First-principles data

Gd,Ta-codoped polar orthorhombic Hf0.5Zr0.5O2 (Pca2₁) with 3.12% Gd and 3.12% Ta on the cation sites, zero stress, single Hf15Zr15GdTaO64 SQS, single domain, axis 1 ∥ long axis, axis 3 ∥ P (fluorite reference) by DFT-PBEsol (remark: not checked against measurements) → elastic constant C44 85 GPa, elastic constant C55 86 GPa, elastic constant C66 125 GPa